Calculated properties

LDA gives CsK3Se6 in Cm an energy of mixing ΔE_mix (reference states: Cs2Se3 and K2Se3, both in space group Cmc21) of 7.200 meV atom⁻¹ and a harmonic mean of the directional hole effective masses of 1.701 m0.